Calculations on Rb<sub>4</sub>CeU<sub>3</sub>Te<sub>8</sub> in R-3m with r²SCAN+rVV10 shifted to the HSE06 gap yield a RI (long-wavelength limit) of 2.66, an ε<sub>∞</sub> of 7.10, a n at 589 nm of 2.29, an optical birefringence (λ → ∞) of 0.493, a birefringence value (Δn) at λ = 589 nm of 0.166 and a threshold energy for direct absorption of 1 per micrometer of 0.95 eV.
With r²SCAN shifted to the HSE06 gap, we obtain for NaLi<sub>3</sub>ZnTeO<sub>6</sub> in C2 a RI (long-wavelength limit) of 1.77, an ε<sub>∞</sub> of 3.14, a n at 589 nm of 1.79, an optical birefringence (λ → ∞) of 0.033, a birefringence value (Δn) at λ = 589 nm of 0.035 and an Abbe number V<sub>d</sub> of 50.
With r²SCAN+rVV10 shifted to the HSE06 gap, we obtain for CuSbF<sub>5</sub> in C2/c a RI (long-wavelength limit) of 1.62, an ε<sub>∞</sub> of 2.62, a n at 589 nm of 1.64, an optical birefringence (λ → ∞) of 0.135, a birefringence value (Δn) at λ = 589 nm of 0.152 and an Abbe number V<sub>d</sub> of 41.
Calculations on HfZr<sub>3</sub>Se<sub>8</sub> in R-3m with r²SCAN+rVV10 shifted to the HSE06 gap yield a RI (long-wavelength limit) of 3.16, an ε<sub>∞</sub> of 9.97, a n at 589 nm of 4.33, an optical birefringence (λ → ∞) of 0.608, a birefringence value (Δn) at λ = 589 nm of 1.182 and a threshold energy for direct absorption of 1 per micrometer of 1.78 eV.
Calculations on KCeMo<sub>2</sub>O<sub>8</sub> in P-3m1 with r²SCAN+U shifted to the HSE06 gap yield a RI (long-wavelength limit) of 1.76, an ε<sub>∞</sub> of 3.10, a n at 589 nm of 1.79, an optical birefringence (λ → ∞) of 0.050, a birefringence value (Δn) at λ = 589 nm of 0.052 and an Abbe number V<sub>d</sub> of 34.
With r²SCAN+rVV10 shifted to the HSE06 gap, we obtain for Rb<sub>2</sub>Y<sub>2</sub>ZrSe<sub>6</sub> in C2/m a RI (long-wavelength limit) of 2.36, an ε<sub>∞</sub> of 5.58, a n at 589 nm of 2.59, an optical birefringence (λ → ∞) of 0.197, a birefringence value (Δn) at λ = 589 nm of 0.319 and a threshold energy for direct absorption of 1 per micrometer of 2.86 eV.
With r²SCAN+U shifted to the HSE06 gap, we obtain for CoGaO3 in R-3 a RI (long-wavelength limit) of 2.24, an ε<sub>∞</sub> of 5.03, a n at 589 nm of 2.32, an optical birefringence (λ → ∞) of 0.014, a birefringence value (Δn) at λ = 589 nm of 0.011 and an Abbe number V<sub>d</sub> of 20.
With r²SCAN shifted to the HSE06 gap, we obtain for BaGd2PtO5 in P4/mbm a RI (long-wavelength limit) of 2.23, an ε<sub>∞</sub> of 4.97, a n at 589 nm of 2.29, an optical birefringence (λ → ∞) of 0.044, a birefringence value (Δn) at λ = 589 nm of 0.055 and an Abbe number V<sub>d</sub> of 26.